First-principles data

Task: estimate the PBEsol result for trigonal ordered In₀.₂₅Al₀.₇₅Bi (P3m1).
Answer: volume 33.4 Å³/atom

Task: estimate the DD-r²SCANH result for CsSiH2 (C2).
Answer: computed band gap 4.09 eV

Task: estimate the MACE-MPA-0 (machine-learned potential) result for tetragonal indium silver tin antimonide In₂Ag₂SnSb (P4mm) (remark: without LO-TO splitting).
Answer: top optical phonon 117 cm-1

Task: estimate the HISS result for rhombohedral magnesium mercury telluride MgHg₆Te₇ (R3m) (+1.6% uniaxial deformation along [0001], cell otherwise fixed).
Answer: computed band gap 0.43 eV

Q: What does PBEsol give for InAl4P5 (R3m)?
A: The lowest optical phonon at the zone centre (negative if imaginary) is 51.11 cm⁻¹, the mean electronic relative permittivity is 8.736, the mean lattice thermal conductivity at 300 K is 30.90 W/(m K), the lattice thermal conductivity across the c axis at 300 K is 40.03 W/(m K), the mean lattice thermal conductivity at 300 K with a single isotope of each element is 30.94 W/(m K) and the long-wavelength refractive index (mean over directions) is 2.956.

Q: What does PBEsol give for PdAgCu (P3m1)?
A: The elastic Debye temperature is 310.1 K.

Q: What does PBEsol give for BaSc2Mg (Fm-3m)?
A: The lowest optical phonon at the zone centre (negative if imaginary) is 96.67 cm⁻¹.

Task: estimate the WC result for B1 hafnium monocarbide.
Answer: volume 12.3 Å³/atom

Task: estimate the HSE06 result for trigonal Cd₅Cu intermetallic (P3̄m1) (lattice parameters set to Ag₅Cu values).
Answer: computed band gap 0.00 eV

Q: What does PET-OMat-S (machine-learned potential) give for orthorhombic copper molybdenum nitride Cu₃MoN₄ (Pmn2₁)?
A: The energy of formation is 0.29 eV/atom.

Q: What does HSE12s+SOC give for monoclinic Cu₅Sn intermetallic (P2/m)?
A: The density of states within about 0.4 eV of the Fermi level is 0.214 states/eV per atom.

Task: estimate the PBEsol result for orthorhombic lanthanum copper silicide La₂CuSi (Pmmm).
Answer: lowest optical phonon at the zone centre (negative if imaginary) 62.43 cm⁻¹

Q: What does LDA give for hexagonal tantalum tin selenide TaSnSe₂ (P6̄m2) (remark: doubtful: it includes the strain energy of another functional's geometry)?
A: The energy of formation is -0.66 eV/atom.

Q: What does PET-MAD-S 1.6+D3(BJ) (machine-learned potential) give for cubic francium cesium titanium chloride FrCsTiCl₆ (F4̄3m)?
A: The energy of formation is -2.24 eV/atom.

Q: What does r2SCAN give for tetragonal beryllium cadmium oxide BeCdO₂ (I4̄2d) (at a pressure of 6 GPa)?
A: The lowest optical phonon at the zone centre (negative if imaginary) is 126.1 cm⁻¹, the mean lattice thermal conductivity at 300 K is 8.880 W/(m K), the lattice thermal conductivity across the c axis at 300 K is 9.142 W/(m K), the lattice thermal conductivity along the c axis at 300 K is 8.358 W/(m K) and the mean lattice thermal conductivity at 300 K with a single isotope of each element is 9.086 W/(m K).

Q: What does PET-OMAD-S (machine-learned potential) give for hexagonal scandium palladium silicide ScPdSi (P6̄m2)?
A: The shear modulus (Hill average) is 66.07 GPa, the Young's modulus (Hill average) is 168.8 GPa, the elastic constant C11 is 256.1 GPa, the elastic constant C12 is 110.0 GPa, the elastic constant C13 is 69.30 GPa and the elastic constant C33 is 166.4 GPa.

Q: What does PBE0+SOC give for Cd2ScBiO6 (R3)?
A: The lowest optical phonon at the zone centre (negative if imaginary) is 91.55 cm⁻¹.

Task: estimate the r2SCAN result for tetragonal hafnium tantalum carbide Hf₃TaC₄ (P4/mmm).
Answer: density 13.12 g/cm³, mean distance to the nearest neighbour 2.266 Å, lattice constant a 3.249 Å, lattice constant c 9.168 Å and mean distance from the Ta site to its 6 nearest neighbours 2.276 Å

Task: estimate the GAM result for rhombohedral barium magnesium telluride Ba₄MgTe₅ (R3̄m).
Answer: hole mass (harmonic mean over directions) 0.485 m_e

Q: What does HSE06 give for tetragonal MgAl intermetallic (P4/mmm)?
A: The computed band gap is 0.00 eV.
Measurements on MgAl (phase not stated) find a band gap of 0 eV (metallic, no gap).

Q: What does MACE-MPA-0 (machine-learned potential) give for monoclinic Ca₄PCl₅ (C2/m) (-1% axial strain in the [100] direction)?
A: The volume is 28.6 Å³/atom.

Q: What does r2SCAN give for tetragonal magnesium silver tin sulfide MgAg₂SnS₄ (P4̄2m) (under biaxial strain of -2% in the (001) plane)?
A: The computed smallest direct gap is 0.979 eV.

Task: estimate the r2SCAN result for monoclinic CdGa₂Se₂Te₂ (C2).
Answer: volume 29.5 Å³/atom

Task: estimate the HSE06 result for rhombohedral ordered In₀.₄Al₀.₆As₀.₆P₀.₄ (R3m).
Answer: volume 24.0 Å³/atom